TaNbN2 (Pmm2)
functional: DFT (PBEsol)
average volume per atom: 10.6 Å³/atom

Mo2RhPt intermetallic (P4mm), constrained to the Ru2RhPt lattice
functional: DFT (r2SCAN)
DOS near E_F (about ±0.2 eV): 0.540 states/eV per atom
Fermi velocity averaged over the Fermi surface: 5.513 10⁵ m/s
free-carrier plasma energy averaged over all directions: 6.220 eV
intraband plasma frequency ω_p (E ∥ ab): 6.897 eV
c-axis Drude plasma frequency: 4.573 eV
direction-averaged ρλ: 9.152 10⁻¹⁶ Ω m²